Simulation summary

* amorphous ZrO₂/crystalline Ti interface: r2SCAN meta-GGA (remark: a learned potential made the glass; this method failed its lab check) effective work function 3.563 eV
* P-4m2 AlInP2(112) [zincblende (110)] on F-43m AlAs(110): r²SCAN+rVV10 with HSE06 band edges (remark: not checked against measurements) valence band offset (film relative to the substrate) -0.09 eV, conduction band offset (film relative to the substrate) 0.12 eV
* CuPd (110)/TaN-terminated ε-TaN-type TaN (0001): r²SCAN+rVV10 ideal work of separation 2.35 J/m², metal–substrate work of adhesion W_a (not exceeding 2σ_metal) 2.35 J/m², wetting angle 78 degrees, equilibrium interfacial distance d_0 2.04 Å
* PdZn on a ZnO (0001) substrate: r²SCAN with HSE06 band edges (remark: this method failed its lab check) Schottky barrier Φ_n 0.50 eV, Schottky barrier Φ_p 2.00 eV
* Fm-3m Rb2Te(110) on F-43m InAs(110): r²SCAN+rVV10 ideal work of separation 0.52 J/m², shortest interfacial contact distance 2.85 Å, interface dipole -1.84 eV
* Cr₃C₂ (001)/AlInP₂ (112) [zincblende (110)] Schottky contact: r²SCAN+rVV10 with HSE06 band edges (remark: this method failed a lab check: a barrier's change between two metals on one substrate) Schottky barrier Φ_n 0.84 eV, Schottky barrier Φ_p 1.35 eV
* I-42d CuGaSe2(101) on I-42d ZnGeP2(101), fit 2: r²SCAN+rVV10 (remark: this method missed its lab check) valence band offset (film relative to the substrate) -0.03 eV, conduction band offset (film relative to the substrate) -0.86 eV
* I4/mmm Gd2BiO2(001) on I4/mmm Sr4P2O(001): r²SCAN+rVV10 shortest interfacial contact distance 2.70 Å, interface dipole 1.78 eV